Computed values

- Ti3FeAl3Si2 (P31m, no. 157), Si-site Ni, 1/6 substitution: DFT (r2SCAN) substitution energy -0.11 eV
- RbCrVCl6 (P312, no. 149), (11-20) slab, thickness t = 6.2 Å: DFT (PBEsol) electron affinity 4.90 eV
- ordered Al0.25In0.75As (P-43m, no. 215): DFT (PBEsol) calculated gap between filled and empty levels 0.194 eV
- Pd3Te2 (Cmcm, no. 63), Pd-site Cd (9-fold site), 5.56% Cd doping: DFT (r2SCAN) lattice constant a 3.941 Å, lattice constant b 12.83 Å, lattice constant c 7.983 Å, mean distance from the doped site to its 9 nearest neighbours 2.962 Å, change in volume per atom 1.768 %
- Ir2InO6 (P-31m, no. 162), neutral He interstitial defect, simulation box of 27 atoms: v2-sregTM density of states within about 0.4 eV of the Fermi level 0.574 states/eV per atom, spin polarisation near the Fermi level -16.27 %, net spin moment of the cell 8.692 μB, largest spin moment on one atom 0.843 μB
- InSnCrF6 (P3, no. 143), two-dimensional crystal, 1L: hybrid DFT (HSE06) (remark: doubtful) electron affinity 4.41 eV
- Fe5Co (P2/m): DFT (r2SCAN) calculated band gap 0.00 eV
- ordered Mg0.75Zn0.25O (P-43m, no. 215), O-site P, 1/16 substitution: r2SCAN+D3(BJ) net spin moment of the cell 1 μB, largest spin moment on one atom 0.333 μB
- Ca2Zn4AlSn3 (C222): DFT (r2SCAN) bulk modulus 60 GPa
- ZnIn3AsSe4 (P1, no. 1), In-site Cd (site 2 of 3), 1/12 substitution: DFT (r2SCAN) substitution energy 1.24 eV
- W2TiVO8 (Imm2, no. 44), (100) slab, thickness t = 10.1 Å: DFT (r2SCAN) net magnetic moment 0.07 μB per atom
- Sn6Te3Se2 (C2/m, no. 12): DFT (r2SCAN) density of states within about 0.4 eV of the Fermi level 0.354 states/eV per atom